Simulation summary

Formula	Space group	Functional	Bulk modulus B0 [GPa]
VCo2Zn	Fm-3m, no. 225	DFT-r2SCAN	187
Re2O3	R-3c, no. 167	DFT-PBE	301
LaSF	P4/nmm, no. 129	DFT-PBE	91
MnCuGe	F-43m, no. 216	DFT-r2SCAN	103
elpasolite Rb2NaYF6	-	DFT-r2SCAN	41
Ti2CSe	P63/mmc, no. 194	DFT-PBE	162
Lu2CuPS2	C2	DFT-r2SCAN	76
NbIrGe	Pnma, no. 62	DFT-r2SCAN	242